Simulation summary

a-SiO2 with 4.1 F atoms/nm², etch step (*O)3SiF + HCl(g) → (*O)2SiClF + *OH (HCl breaking the Si-O back bond), site: Si, initial bonds: F 1.56 Å, O 1.61 Å, O 1.62 Å, O 1.64 Å, bond broken: 1.64 Å, cell area: 1.45 nm² by transition-state theory on RPBE//r²SCAN+rVV10 (remark: r2SCAN+rVV10 missed its lab check on barriers; one patch of a glass that a learned potential made; one site of one small amorphous model; the surface is metastable, as it has a lower form) => log10 of the rate of crossing the barrier in s⁻¹ (from the gas at 1 Torr, per free site, 25 °C) -24.6, log10 of the rate of crossing the barrier in s⁻¹ (from the gas at 1 Torr, per free site, 250 °C) -13.1, log10 of the rate of crossing the barrier in s⁻¹ (from the gas at 1 Torr, per free site, 600 °C) -6.8